Computed values

formula  system  method  remark  result
β-Ga2O3 (C2/m) with In on 4.17% of the Ga sites (1.6×10²¹ cm⁻³)  periodic array of neutral dopants, site beside 6 O, at the undoped r2SCAN lattice, site symmetry m, no spin-orbit coupling  LAK on r²SCAN geometries  not checked against measurements  number of free carriers per dopant in the host's bands 0.00
germanium (space group Fd-3m) substitutionally doped with carbon to 6.8×10²⁰ atoms/cm³ (1.56 atomic percent)  periodic dopants in the neutral charge state, undoped r2SCAN lattice vectors, spin-orbit effects omitted, bottom of the conduction band taken at L  TASK on r²SCAN geometries  not checked against measurements  number of free carriers per dopant in the host's bands 0.00
heavily tin-doped 3C-SiC (F-43m) with 1.56% silicon-site substitution (7.6×10²⁰ cm⁻³)  periodically repeated neutral dopants, lattice constants fixed at the undoped r2SCAN values, no SOC  HSE06 on r²SCAN geometries  not checked against measurements  number of free carriers per dopant in the host's bands 0.00; calculated band gap of the undoped host 2.223 eV; calculated gap between the doped cell's filled and empty bands (at the sampled k-points) 2.217 eV
hexagonal GaN (P63mc) with Si substituting for 2.78% of the N atoms (1.2×10²¹ cm⁻³)  periodically repeated neutral dopants, lattice constants fixed at the undoped r2SCAN values, no SOC  r2SCAN  not checked against measurements; one dopant per cell can't show mixed charge states  number of free carriers per dopant in the host's bands 0.00
silicon (space group Fd-3m) substitutionally doped with tin to 7.7×10²⁰ atoms/cm³ (1.56 atomic percent)  periodically repeated neutral dopants, lattice constants fixed at the undoped r2SCAN values, no SOC  LAK on r²SCAN geometries  not checked against measurements  number of free carriers per dopant in the host's bands 0.00
Sn-doped SiGe (F-43m, 8.7×10²⁰ cm⁻³, 3.7% of Si sites substituted)  ordered alloy, periodic dopants in charge state q = 0, undoped lattice parameters from r2SCAN, w/o SOC  HSE06 on r²SCAN geometries  not checked against measurements  number of free carriers per dopant in the host's bands 0.00; calculated band gap of the undoped host 1.100 eV; calculated gap between the doped cell's filled and empty bands (at the sampled k-points) 1.047 eV
ZnO (P63mc) with Sn on 2.08% of the Zn sites (8.8×10²⁰ cm⁻³)  periodic array of neutral dopants, at the undoped r2SCAN lattice, no spin-orbit coupling  TASK on r²SCAN geometries  not checked against measurements; one dopant per cell can't show mixed charge states  number of free carriers per dopant in the host's bands 0.00
C-doped SiGe (F-43m, 7.3×10²⁰ cm⁻³, 3.12% of Ge sites substituted)  ordered alloy, periodic dopants in charge state q = 0, undoped lattice parameters from r2SCAN, w/o SOC  TASK on r²SCAN geometries  not checked against measurements  number of free carriers per dopant in the host's bands 0.00